With ωB97M-V//r2SCAN+rVV10, we obtain for the reaction NH3(g) → NH2* + H* (dissociative adsorption) at two neighbouring atoms of a step's edge (bare C and bare C) on otherwise hydrogen-terminated 4H-SiC(0001) surface with steps one bilayer high (2.62 nm² simulation cell) (remark: not checked against measurements) an adsorption energy before reaction (negative if bound) of -1.52 eV and a reaction energy (from the separated reactants to the product) of -3.15 eV.
Calculations on the ligand transfer Cl* + HCOOH → HCOO* + HCl, which hands HCOO to a top Mg atom (originally bonded to 5 Cl) on (10-14) MgCl2 (in-plane supercell area: 1.56 nm2) with HSE06-D3(BJ)//r2SCAN+rVV10 (remark: not checked against measurements) yield an adsorption energy before reaction (negative if bound) of -1.03 eV, a reaction energy (from the separated reactants to the separated products) of 0.07 eV, a reaction energy (from the separated reactants to the adsorbed products, before desorption) of -0.25 eV, a desorption energy of the gaseous product of 0.32 eV and a reaction energy (from the separated reactants to the separated products, in the surface's lowest form found) of -0.07 eV.
Calculations on the reaction SiH3CH3(g) → SiH3* + CH3* (dissociative adsorption; SiH3 goes to the Ge atom and CH3 to the Si atom) at the two atoms of one dimer (bare Si and bare Ge) on otherwise H-covered Si(001)-2×1 (2.36 nm² cell) with ωB97M-V//r2SCAN+rVV10 (remark: not checked against measurements) yield an adsorption energy before reaction (negative if bound) of -0.63 eV and a reaction energy (from the separated reactants to the product) of -2.31 eV.
With HSE06-D3(BJ)//r2SCAN+rVV10, we obtain for the reaction PH3(g) → PH2* + H* (dissociative adsorption; PH2 goes to the Si rest atom and H to the Si adatom) at an adatom and the nearest rest atom (bare Si and bare Si) on clean Si(111)-2x2, adatom model (1.54 nm² simulation cell) (remark: not checked against measurements; the path was followed in a higher electronic state; the surface has already gained unpaired spins) an adsorption energy before reaction (negative if bound) of -0.84 eV.
With HSE06-D3(BJ)//r2SCAN+rVV10, we obtain for the reaction Ge2H6(g) → Ge2H5* + H* (dissociative adsorption) at two bonded surface atoms (bare Ge and bare Ge) on H-covered Ge(110) surface, apart from the reacting sites (1.36 nm² simulation cell) (remark: not checked against measurements) an adsorption energy before reaction (negative if bound) of -0.62 eV and a reaction energy (from the separated reactants to the product) of -2.02 eV.
Calculations on the reaction O-WCl4* + H2O → O-WCl3(OH)* + HCl (co-reactant's ligand exchange; following O-H* + WCl5 → O-WCl4* + HCl; the grafted W is bonded to one O and one OH of the surface) on α-cristobalite SiO2(101) with 4.9 single Si-OH groups per nm² (1.63 nm² simulation cell) with HSE06-D3(BJ)//r2SCAN+rVV10 with a ωB97M-V cluster correction (remark: not checked against measurements) yield an adsorption energy before reaction (negative if bound) of -1.32 eV, a reaction energy (from the separated reactants to the separated products) of 0.12 eV, a reaction energy (from the separated reactants to the adsorbed products, before desorption) of -0.21 eV and a desorption energy of the gaseous product of 0.33 eV.
Calculations on the reaction N-H* + SiMe3(NMe2) → N-SiMe3* + HNMe2 (first ligand exchange) on β-phase Si3N4(0001) with surface group densities of 6.0 nm⁻² (NH2) and 6.0 nm⁻² (NH) (1.50 nm² simulation cell) with HSE06-D3(BJ)//r2SCAN+rVV10 (remark: not checked against measurements) yield an adsorption energy before reaction (negative if bound) of -0.58 eV, a reaction energy (from the separated reactants to the separated products) of -0.52 eV, a reaction energy (from the separated reactants to the adsorbed products, before desorption) of -0.88 eV and a desorption energy of the gaseous product of 0.35 eV.
Calculations on the reaction InCH3(g) + H* → InH(CH3)* (insertion in a surface bond) at a surface Ga atom on GaN (0001) face covered with adsorbed hydrogen (H coverage of 3/4 monolayer, surface supercell of 1.05 nm²) with rev-vdW-DF2//r2SCAN+rVV10 (remark: not checked against measurements) yield an adsorption energy before reaction (negative if bound) of -1.98 eV.
Calculations on the reaction Mg(C5H5)2(g) + H* → MgC5H5* + C5H6(g) (exchange with a surface group; the molecule's C atom bonds to the surface group's H atom, and the rest of the molecule stays on the surface) at a surface Al atom on AlN (0001) face covered with adsorbed hydrogen (H coverage of 3/4 monolayer, surface supercell of 1.00 nm²) with rev-vdW-DF2//r2SCAN+rVV10 (remark: not checked against measurements) yield an adsorption energy before reaction (negative if bound) of -1.57 eV.